Calculated properties

crystal & system & theory & remark & quadrupole coupling C_Q of ¹⁷O [MHz] \\
\hline
amorphous InGaZnO₄ & O atom (bonded to 3 In and 1 Zn; 3.64 Å from the defect) at interstitial H (charge -1; as a hydroxyl; nearest metals Ga at 2.7 Å, In at 2.8 Å, In at 2.8 Å, Zn at 2.9 Å and In at 2.9 Å) & HSE06 on r²SCAN geometries & such values missed their lab check; a learned potential made the glass; it may ionize in a larger cell; metals trap two of the electrons, and in HSE06 such forms are almost never as stable as charge +1 & 2.21 \\